First-principles data

The initial uptake of bis(ethylcyclopentadienyl)ruthenium after the inhibitor butanethiol (100 Pa; a layer with a one-molecule gap in each cell wherever it stays) on bare Cu(111) versus methylated amorphous SiO2 (a model of SiOCH), with 2.8 Si-CH3 and 1.4 OH per nm² (precursor at 10 Pa) was studied in transition-state theory on r2SCAN+rVV10 (no better than guessing on published processes) (remark: this method missed its lab check on sticking probabilities; first steps on ideal surfaces, not a film's selectivity; one patch of a glass that a learned potential made; the slab may have a lower form; this approach missed its lab check on selectivity; uptake on Cu(111) may be too high; uptake on SiOCH may be too high), where its decadic logarithm of the uptake rate ratio r(Cu(111))/r(SiOCH) at 250 °C equals -0.7.